formula; case; theory; remark; result
m-phase HfO₂ (P21/c) containing yttrium at 12.5% and tungsten at 6.25% of all cations; fully relaxed, single Hf₂₆Y₄W₂O₆₄ SQS; r2SCAN meta-GGA; -; "one third of the trace of the static dielectric tensor at fixed strain 19.1; smallest eigenvalue of the static εr tensor at zero strain change 15.3; intermediate principal low-frequency dielectric constant at constant strain, ionic plus electronic 20.1; ε_max^S (static, largest principal value) 22.0"
Sn-doped polar orthorhombic ZrO₂ (Pca2₁) with Sn on 6.25% of cation sites; (001) film, equibiaxial strain +2%, one SQS realization, cell contents Zr₃₀Sn₂O₆₄; DFT (PBEsol); not checked against measurements; "one third of the trace of the static dielectric tensor at fixed strain 28.5; static relative permittivity εr along the film normal at constant strain 30.2; mean electronic dielectric constant 5.48; long-axis (a) static dielectric constant, strain-clamped 22.5; b-axis static k value at fixed strain 32.8; low-frequency dielectric constant along [001], the polar axis, at constant strain 30.2"
anatase TiO2 with 1 Mg for Ti and 2 Sb for Ti in 16 formula units; lowest arrangement found, stress-free, space group C2, the ideal anatase cell's axes a ≤ b, single domain at 0 K and fixed strain; r2SCAN+rVV10 with PBEsol's Born charges and ε∞; this method missed its lab check; "average static dielectric constant 37.4; zero-frequency relative permittivity along a 45.0; static κ along the b axis 45.0; static relative permittivity along the c axis 22.2"
NaCl-type MgO–ZnO superlattice with (001) orientation; alternating 3 and 1 cation layers, zero stress, P4/mmm, pseudocubic a ≤ b, monodomain at 0 K, clamped; r2SCAN+rVV10 with PBEsol's Born charges and ε∞; "not checked against measurements; r2SCAN+rVV10 misses the rise in permittivity seen in real (Be,Mg)O films"; "average static dielectric constant 11.8; out-of-plane static dielectric constant 11.5; zero-frequency relative permittivity along a 11.9; static κ along the b axis 11.9; static relative permittivity along the c axis 11.5"